Compound	Symmetry	Case	Functional	Remark	Relaxation volume (charge +1, Fermi level at the valence band top) [Å³]	Relaxation volume (charge +1, Fermi level at the conduction band bottom) [Å³]
3C-SiC	F-43m	interstitial As, in the lowest form on its migration path	DFT (PBEsol)	a rival form or path lies close; not checked against measurements	27.0	26.4